B on Si's site next to C on Si's site in β-Si3N4 (space group P63/m) (charge +1, spin 1, about Cs symmetry, nucleus: Si with 4 N at 1.70 to 1.81 Å, 1.81 Å from the atom with the most spin) was studied in DD-PBE0 on HSE06 geometries (remark: the isotropic part lacks core polarization), where its isotropic ²⁹Si hyperfine coupling a equals 21.3 MHz and its axial ²⁹Si hyperfine coupling b (A∥ = a + 2b) equals 0.63 MHz.